We ran DFT-r2SCAN on La2 O6 Pd1 Si1 in P-1 and found that its formation energy is -2.9 eV per atom.

When Mn2Pt2AlSi (manganese platinum aluminum silicide) in P21/m is calculated with DFT-r2SCAN, the formation energy is -0.7 eV per atom.